First-principles data

## La2HfTiO7 [Imma]
HSEsol results
remark: doubtful: it includes the strain energy of another functional's geometry
energy of mixing from La2Ti2O7 and La2Hf2O7 in the Fd-3m structure: 2.773 meV/atom

## La4Hf3TiO14 [R-3m]
HSEsol results
remark: doubtful: it includes the strain energy of another functional's geometry
energy of mixing from La2Ti2O7 and La2Hf2O7 in the Fd-3m structure: 2.071 meV/atom